Crystal & Case & Theory & Remark & Result \\
\hline
gas-phase reaction Al(CH3)3 + Si(OH)3(Si(OH)3) → Al(Si(OH)3)(CH3)2 + Si(OH)3(CH3) & second reactant: a molecular model of an oxygen vacancy, which is an Si-Si bond; surface modeled: silica & r²SCAN-D4//ωB97X-D3(BJ) & not checked against measurements; another of the model's groups binds in the highest saddle, which may lie too low & transition-state enthalpy at 298 K (relative to the separated reactants, singlet path, step 2 of 2) 50.3 kJ/mol \\
thermally activated atomic layer deposition of Ni$_2$Si via a Ni(CO)$_4$–SiH$_2$I$_2$ pulse sequence on (100)-oriented, nickel-terminated δ-Ni$_2$Si (unit cell with b < a < c) & doses: 10 Pa for 2 s then 100 Pa for 10 s, with 5 s purges & a mean-field microkinetic model on optB88-vdW//rev-vdW-DF2 (worse than guessing on published processes) & this model missed its lab check; growth from the precursor alone may be false; the model has no sink for the precursor's carbon, so any that stays limits growth; some by-products' volatility is assumed; saturation is unsure, as dense layers rebuild the surface; unlimited, CVD-like growth from an endless supply of gas, off the film's composition, with solid C favoured & net Ni growth per cycle (100 °C) 6400 atoms/nm²; net Si growth per cycle (100 °C) 13000 atoms/nm²; net Ni growth per cycle (200 °C) 150000 atoms/nm²; net Si growth per cycle (200 °C) 300000 atoms/nm²; net Ni growth per cycle (300 °C) 170000 atoms/nm²; net Si growth per cycle (300 °C) 28000 atoms/nm² \\
(0001) facet of LaF$_3$ & reaction La(NMe2)* + F* + Ga(NMe2)3(g) → La(NMe2)2* + GaF(NMe2)2(g) at a top La atom (originally bonded to 9 F), 1.33 nm² cell & rev-vdW-DF2//r²SCAN+rVV10 & not checked against measurements; a state may be metastable & reaction energy of the ligand's uptake 1.02 eV \\
low-density amorphous InGaZnO$_4$ (5.24 g/cm³) & 24 In atoms, defect-free, quenched sample 1 & HSE06 on r²SCAN geometries & such values missed their lab check, which had only other elements; a learned potential made the glass & mean size of the quadrupole coupling C_Q of ¹¹⁵In (over all) 239 MHz; mean size of the quadrupole coupling C_Q of ¹¹⁵In (over the 18 bonded to 5 O) 252 MHz; mean size of the quadrupole coupling C_Q of ¹¹⁵In (over the 4 bonded to 6 O) 169 MHz \\